Computed values

| Formula | Space group | Functional | Remark | Calculated bandgap energy [eV] | experimental value |
|---|---|---|---|---|---|
| orthorhombic C6H6N4Ni | Pbcn | HSE06 hybrid DFT | - | 4.27 | - |
| Sr3BiO6 | R-3 | HSE06 hybrid DFT | - | 0.00 | - |
| K3NaVBr6 | R-3m | HSE06 hybrid DFT | - | 3.82 | - |
| triclinic C14H20O3 | P-1 | r2SCAN+rVV10 | - | 3.95 | - |
| cubic Ag1 Br6 Ce1 Cs2 | Fm-3m | HSE06 hybrid DFT | - | 4.65 | - |
| monoclinic Cr1 S4 V2 | C2/m | HSE06 hybrid DFT | - | 0.92 | - |
| tetragonal B2 Ir5 Sc2 Zn1 | P4/mbm | r2SCAN meta-GGA | - | 0.00 | - |
| Ca3Ga2P4 | C2/c | GW (G0W0 from r2SCAN) | - | 2.01 | - |
| triclinic Ag1 Cs1 F6 Te1 | P1 | HSE06 hybrid DFT | - | 5.12 | - |
| tetragonal Fe1 Hf2 Ni1 | P4/mmm | r2SCAN meta-GGA | - | 0.00 | - |
| monoclinic Mg3 Mo1 N4 | C2/m | GW (G0W0 from r2SCAN) | - | 3.14 | - |
| rhombohedral Cs2 Li1 Np3 O12 | R-3m | r2SCAN meta-GGA | - | 1.14 | - |
| monoclinic Mn1 O12 V4 | C2 | HSE06 hybrid DFT | - | 2.86 | - |
| monoclinic Ba1 F6 K2 Pb1 | P21/c | r2SCAN meta-GGA | - | 5.18 | - |
| orthorhombic Ag1 Pa1 Pb2 S5 | Cmc21 | r2SCAN+rVV10 | - | 1.28 | - |
| monoclinic Cs1 I6 Nb1 Rb1 | C2 | HSE06 hybrid DFT | - | 1.28 | - |
| monoclinic Au1 S2 Sc4 Se1 | P2/m | r2SCAN meta-GGA | - | 0.00 | - |
| geikielite (MgTiO3) | R-3 | HSE06 hybrid DFT | - | 5.31 | band gap 3.7 eV (298 K) |
| C10H28Cl4P4Si | P-1 | HSE06 hybrid DFT | - | 4.53 | - |
| tetragonal Cl1 Eu2 H2 I1 | P4mm | r2SCAN meta-GGA | - | 0.77 | - |
| monoclinic Li1 O4 Rb1 W1 | Cc | r2SCAN meta-GGA | - | 5.49 | - |
| Rb2DyHoTe4 | P2/m | r2SCAN+rVV10 | 4f levels left out | 1.58 | - |
| monoclinic I4 Mn1 V1 | P2/m | HSE06 hybrid DFT | - | 3.38 | - |
| tetragonal Cs2 Cu1 I6 Mn1 | I4/mmm | HSE06 hybrid DFT | - | 0.71 | - |
| orthorhombic Ga1 La2 Pt2 | Cmmm | r2SCAN meta-GGA | - | 0.00 | - |
| Al(HPO4)(H2PO4)·4H2O | P21 | HSE06 hybrid DFT | - | 7.67 | - |
| SnGe4Te5 | Immm | HSE06 hybrid DFT | - | 0.24 | - |
| hexagonal Al3 Hf2 Nb2 | P6/mmm | r2SCAN meta-GGA | - | 0.00 | - |
| trigonal Am1 At1 Ni1 O6 | P312 | HSE06 hybrid DFT | - | 0.39 | - |
| orthorhombic Np2 S3 | Pnma | HSE06 hybrid DFT | - | 0.39 | - |
| orthorhombic Pd2 Ru1 Y5 | Pbam | r2SCAN meta-GGA | - | 0.00 | - |
| tetragonal Ni1 P2 Ru1 Sc1 | I-4m2 | r2SCAN meta-GGA | - | 0.00 | - |